First-principles data

## fcc Rh, neutral V_{Rh} center, 27-atom cell, from the pure elements
MEAM (force field) results
E_f: 2.70 eV
lab value: Rh (Fm-3m): vacancy formation energy 1.9 eV (from non-linear high-temperature specific heat, modulation calorimetry)

## La2Ni2In (P4/mbm), neutral V_{Ni} center, 30-atom cell, from the pure elements
MACE-MPA-0 (machine-learned potential) results
E_f: 0.49 eV

## GaAlN2 (P3m1), neutral Al vacancy (site 3 of 3), 48-atom cell, from the pure elements
MACE-MPA-0 (machine-learned potential) results
E_f: 8.51 eV

## CSi7 (Amm2), neutral V_{Si} center (site 3 of 5), 32-atom cell, Si-rich
GGA-PBE results
remark: doubtful: it includes the strain energy of another functional's geometry
E_f: 1.93 eV

## Ir2NiSi6 (C2/m), neutral Ni vacancy, 36-atom cell, from the pure elements
revPBE results
remark: doubtful: it includes the strain energy of another functional's geometry
E_f: 2.26 eV

## CdZn5S6 (P3m1), neutral Zn vacancy (site 2 of 5), 36-atom cell, from the pure elements
GGA-PBEsol results
E_f: 4.01 eV

## Si6Ge5Sn (P3m1), neutral Si vacancy (site 2 of 6), 36-atom cell, from the pure elements
GGA-PBEsol results
remark: doubtful: it includes the strain energy of another functional's geometry
E_f: -0.55 eV

## Zr2CSe (R-3m), neutral V_{C} center, 28-atom cell, from the pure elements
PET-OMat-S (machine-learned potential) results
E_f: 2.77 eV

## Pb2SnSe3 (P2/m), neutral H_{i} center, 24-atom cell, from the pure elements
rSCAN results
remark: doubtful: it includes the strain energy of another functional's geometry
E_f: 1.29 eV

## ordered Hf0.25Ti0.75N (Pmmm), neutral V_{N} center (site 2 of 3), 32-atom cell, from the pure elements
GGA-PBE results
remark: doubtful: it includes the strain energy of another functional's geometry
E_f: 2.87 eV

## Li (Im-3m), neutral H interstitial, 54-atom cell, from the pure elements
SevenNet-l3i5 (machine-learned potential) results
E_f: -0.73 eV

## ordered Ge0.125Si0.875 (P-4m2), neutral Ge_{i} center, under -3% of biaxial strain in the (001) plane, 32-atom cell, Si-rich
GGA-PBE results
E_f: 3.36 eV